Simulation summary

Within PBEsol on r2SCAN geometries, lithium diffusing by the vacancy mechanism in titanium aluminum nitride (Ti2AlN) (P6_3/mmc, no. 194) (on Al's site, paired with a vacancy of Al) (remark: the same calculation in r2SCAN missed its lab check; diffusion in real samples may be far faster) is found to have an Ea for diffusion, equilibrium cv, vs. bulk Al of 4.04 eV.
outward diffusion of O at the Ru(0001) surface (the most weakly bound atom of an adsorbed layer of 10.5 O atoms/nm² (6 per cell), with the others left on the surface, from its most stable site up to 2.15 Å deep to that on the surface) was studied in rev-vdW-DF2 (remark: not checked against measurements), where its Ea (overall, without ZPE) equals 1.40 eV, its zero-point energy correction to the barrier equals -0.05 eV and its pre-exponential factor at 300 °C equals 1.2e+13 s⁻¹.
W substituting for Ni at the (011) twin boundary in MnP-type NiSi (1.51 solute atoms per nm²) was studied in RPBE (remark: not checked against measurements), where its most-stable-site segregation energy, bulk NiSi same-site reference, negative when bound equals -0.15 eV.
A Mo atom (in C4H13MoN2O; bonded to 2 N and O, and to O of the surface) of the adsorbed product of the step O-Mo(NMe2)3* + H2O → O-Mo(NMe2)2(OH)* + HNMe2 (earlier: Mo(NMe2)4 binds at O-H and loses NMe2 as HNMe2) on SiO2(101) (α-cristobalite, single SiOH: 4.9 nm⁻²) (coverage 0.61 per nm²) was studied in HSE06 ΔSCF on r2SCAN+rVV10 geometries (remark: not checked against measurements; not fully relaxed in its magnetic state; the product may have lower forms; less sure for a transition metal in a compound), where its core-level Mo 3d5/2 binding-energy shift (relative to Mo bonded to 4 N in gaseous Mo(NMe2)4) equals 1.61 eV.
Sn on C's site in V2AlC (P63/mmc) was studied in PBEsol on r2SCAN geometries (remark: not checked against measurements), where its heat of solution of tin (references: bulk Sn, diamond-phase carbon) equals 8.75 eV.
Si dangling bond back-bonded to two Si and one O near the HfSiO4/Si(001) interface (0.7 Å into the Si from interface 1, the upper (001) face of Si against HfSiO4, total charge 0, reaction: Si-H + HCl → Si-Cl + H2) was studied in RPBE (remark: one path at one site in one model; the products have a lower arrangement; not checked against measurements), where its reverse reaction barrier equals 1.28 eV and its reaction energy (negative = exothermic) equals -0.70 eV.
the aqueous cleavage of the Ge-O bond of Ge(SiH3)3-OH (a cluster model of SiGe) by H2O2 (keeping its O-O bond) (3 further explicit waters, etchant at 1 mol/L, direct path with no adduct) was studied in LC-ωPBE-D3(BJ)/SMD//B3LYP-D4 (remark: this method missed its lab check), where its activation free energy at 25 °C (largest rise from the reactants or any earlier minimum) equals 101.8 kJ mol⁻¹ and its log₁₀(k_TST/s⁻¹) per bond (25 °C, [etchant] = 1 M) equals -5.0.
Within DFT-r2SCAN, the platinum interstitial in α-aluminium oxide (net spin 0 μB at charge +4 and 1 μB at charge +3) (remark: the same atoms are lower as another defect; an unsure charge correction; this method missed its lab check) is found to have a (4+/3+) charge transition level above the VBM of 1.40 eV and a (4+/3+) charge transition level below the CBM of 5.75 eV.
Within DFT-r2SCAN, an extra Br atom in amorphous Ru50Ta50 (mean over cells, at the most stable site) (remark: a most stable site has a host atom moved to another place, and a lower one may have been missed; a learned potential made the glass) is found to have a r_min from Br to the host of 2.47 angstrom and a CN of Br of 7.
Within harmonic transition-state theory on r2SCAN+rVV10//rev-vdW-DF2, cyclo[CH(CH2CH3)CH2CH2CH2CH2]* → cyclo[C(CH2CH3)CH2CH2CH2CH2]* + H* on Al/Ru-terminated RuAl(110) (remark: the same calculation in rev-vdW-DF2 missed its lab check on barriers; the slab's lower magnetic state isn't used) is found to have a log10 of the forward rate constant in s⁻¹ at 200 °C of 3.6, a log10 of the forward rate constant in s⁻¹ at 300 °C of 5.2, a log10 of the forward rate constant in s⁻¹ at 400 °C of 6.3, a common logarithm of the rate constant of the back reaction in s⁻¹ per site, at 300 °C and unit coverages of 5.1 and a log10 of the probability of reaction per surface impingement from the gas at 300 °C of -2.2.
Within harmonic transition-state theory on r2SCAN+rVV10//rev-vdW-DF2, the reaction Rh(cod)(Cp)* → Rh(Cp)* + cod* on Rh(111) precovered with 5.1 H per nm² (1.57 nm² cell, cod: 1,5-cyclooctadiene) (remark: the same calculation in rev-vdW-DF2 missed its lab check on clean surfaces' barriers; any barrier to entering the layer is left out; DFT didn't follow the whole path; the slab's lower magnetic state isn't used; may be too fast, as any rise to the separated fragments isn't counted) is found to have a base-10 logarithm of the reaction probability per incident gas molecule at 300 °C, if not blocked by the layer of -1.5.
Within rev-vdW-DF2, SiHI2 adsorbed on Co/Si-terminated CoSi(100) precovered with 2.6 acac per nm² (1.56 nm² cell, acac: acetylacetonate) (remark: this method missed its lab check on clean surfaces) is found to have a ΔEf (vs. HI(g), SiH4(g), H2(g)) of -2.42 eV.
An Al atom (bonded to O and 2 C, and to N of the surface) of intact adsorbed AlMe2(OiPr) on Si(100)-(2×1) with one NH2 and one H coadsorbed on each dimer in a non-alternating arrangement along the row (coverage 0.85 per nm²) was studied in r2SCAN ΔSCF on r2SCAN+rVV10 geometries (remark: not checked against measurements), where its relative Al 2p3/2 binding energy (zero at Al bonded to O and 2 C in gas-phase Me2AlOiPr) equals -2.66 eV, its initial-state part of the Al 2p3/2 shift (relative to Al bonded to O and 2 C in gaseous AlMe2(OiPr)) equals -1.23 eV and its ΔBE_fs(Al 2p3/2) relative to Al bonded to O and 2 C in gas-phase AlMe2(OiPr) equals -1.43 eV.
Within LAK on r2SCAN geometries, an O atom (bonded to 4 Zn; 3.06 Å from the defect) (the lower in coupling of 2 such) at an O vacancy holding one H (charge -1; as H on metal; the missing O was bonded to 2 In and 2 Zn; nearest metals Zn at 1.8 Å, Zn at 2.0 Å, In at 2.3 Å, In at 2.7 Å and Zn at 3.4 Å) in amorphous In-Zn oxide (In:Zn = 1:5) (remark: such values missed their lab check; a learned potential made the glass; it may ionize in a larger cell; metals trap two of the electrons, and in HSE06 such forms are almost never as stable as charge +1) is found to have a ¹⁷O NMR quadrupolar coupling parameter C_Q of -2.09 MHz.
Within DFT-HSE06, palladium incorporated on the zirconium sublattice in ordered Hf0.5Zr0.5O2 (Cmmm, no. 65) (with the pure elements as reservoirs) (remark: a hybrid suits this metal reservoir poorly; not checked against measurements) is found to have an E_form (EF at midgap) of 9.86 eV, a most stable charge state with the Fermi level at midgap of -2 e, an E_f(q = 0, EF = E_VBM) of 10.47 eV, an E_f(q = -1, EF = E_VBM) of 12.75 eV, an E_f(q = -2, EF = E_VBM) of 15.21 eV and an E_f(q = -3, EF = E_VBM) of 19.39 eV.
The band of the bend of CH bonded to two C and Ru (the 5th highest in wavenumber of 6 such; 2 modes per cell) at the reacting site after the step RuCp2 → Ru(C5H5)* + C5H5* on Al(111) with no preadsorbed species (1.1 nm² cell) was studied in DFT-PBEsol (remark: such values missed their lab check in r2SCAN+rVV10; the product may have lower forms), where its harmonic band position averaged over modes with intensities as weights equals 856 cm-1.
Within r2SCAN ΔSCF on r2SCAN+rVV10 geometries, a Cl atom (bonded to Si, and to Ga of the surface; Cl-Si 2.13 Å, Cl-surface Ga 2.53 Å; one of 2 alike) of intact adsorbed Si2Cl6 on clean GaN(10-10) (coverage 1.01 per nm²) (remark: its lab check passed, but had no case like this; partly dissociated, with a bond stretched by over 18%; at best metastable, as a reacted form is lower) is found to have an EB(Cl 2p3/2) (adsorbate-free surface E_vac = 0, calibrated to one experimental line) of 205.39 eV.
the elementary step SiF* + H* → HF* + Si* on CoSi2(110) with mixed Co/Si termination was studied in harmonic transition-state theory on rev-vdW-DF2 (remark: this method missed its lab check on barriers), where its base-10 logarithm of the per-site forward rate constant in s⁻¹ at 200 °C and unit coverages equals -10.5, its base-10 logarithm of the per-site forward rate constant in s⁻¹ at 300 °C and unit coverages equals -6.3, its base-10 logarithm of the per-site forward rate constant in s⁻¹ at 400 °C and unit coverages equals -3.4 and its common logarithm of the rate constant of the back reaction in s⁻¹ per site, at 300 °C and unit coverages equals 8.2.
Within r2SCAN+rVV10, the etch step (*N)2(*NH)Si(OH) + H2O(g) → (*N)2Si(OH)2···*NH2 (H2O adding across the Si-N back bond (to *NH)) on amorphous Si3N4 with 4.3 NH2 and 4.3 NH per nm² (at the Si that starts bonded to O at 1.64, N at 1.71, N at 1.79 and N at 1.86 Å, 1.16 nm² cell) (remark: this method missed its lab check on barriers; its edge-sharing tetrahedra may be unusually reactive; one patch of a glass that a learned potential made; one site of one small amorphous model; other bonds change too; the surface is metastable, as it has a lower form) is found to have a ΔE‡ relative to the adsorbed reactants of 2.03 eV, a ΔE‡ measured from the separated reactants of 1.30 eV and a reverse barrier height of 2.49 eV.
Within ωB97X-D3(BJ), the transition state of the gas-phase protolysis Co(acac)2 + HI → Co(acac)I + Hacac (quartet path; Hacac: acetylacetone (enol), acac: acetylacetonate) is found to have a magnitude of the imaginary vibrational frequency of 30 cm-1, a total Hirshfeld charge of the reactant 1 fragment of 0.37 e and an α minus β electron population on the first reactant's atoms of 2.99.
Within ωB97M-V//ωB97X-D3(BJ), the oxidative addition reaction IrH(PF3)3 + SiH2Cl2 → IrH(SiH2Cl)Cl(PF3)3 in the gas phase (remark: this method missed its lab check on transition metals' reaction enthalpies; the path may end in a higher isomer of the product) is found to have an enthalpy change from reactants to products at 298 K of -75.9 kJ mol⁻¹, a Gibbs free energy of reaction at 100 °C and 1 bar of -2.6 kJ mol⁻¹, a Gibbs free energy of reaction at 200 °C and 1 bar of 17.8 kJ mol⁻¹, a Gibbs free energy of reaction at 300 °C and 1 bar of 38.1 kJ mol⁻¹ and a Gibbs free energy of reaction at 400 °C and 1 bar of 58.3 kJ mol⁻¹.
An O atom (bonded to 1 In, 1 Ga and 1 Zn; 3.36 Å from the defect) at interstitial H (charge +1; as a hydroxyl; nearest metals Ga at 2.3 Å, In at 2.8 Å, Ga at 3.0 Å, Zn at 3.1 Å and Ga at 3.2 Å) in amorphous InGaZnO_x (In/Ga/Zn molar ratio 1/4/1) was studied in DFT-r2SCAN (remark: such values missed their lab check; a learned potential made the glass; includes a lasting rearrangement of the glass), where its ¹⁷O NMR quadrupolar coupling parameter C_Q equals 4.32 MHz and its EFG asymmetry parameter η equals 0.70.
substitutional P on the Al sublattice at the NiAl(110)/bilayer graphene coincidence interface (one solute atom per 1.04 nm², matched at 9:20 surface cells, rotated by 30°, graphene strained by 0.8% and -1.2%) was studied in r2SCAN+rVV10 (remark: not checked against measurements; an idealized interface, with no sites tried inside the graphene), where its lowest segregation energy, referenced to a substitutional site in bulk NiAl (negative values favour segregation) equals -1.13 eV.
Within DFT-r2SCAN, a Zn atom (bonded to 4 O; 2.82 Å from the defect) at an O vacancy with one H 2.6 Å away (charge -1; as H on metal; the missing O was bonded to 3 In and 1 Zn; the metals nearest to the vacant site are In at 1.8 Å, Zn at 2.3 Å, In at 2.3 Å, In at 2.6 Å and Zn at 2.8 Å) in amorphous InGaZnO_x (In/Ga/Zn molar ratio 2/1/3) (remark: not checked against measurements; a learned potential made the glass; it may ionize in a larger cell; metals trap two of the electrons, and in HSE06 such forms are almost never as stable as charge +1; without the cell's charged background, about 0.2 eV higher per unit of positive charge; with the core hole its sign may differ) is found to have a Zn 1s BE shift (initial state only) vs. mean Zn BE of the defect-free film of -0.21 eV and an initial-state Zn 1s core-level binding energy shift relative to the same atom in the defect-free structure of -0.02 eV.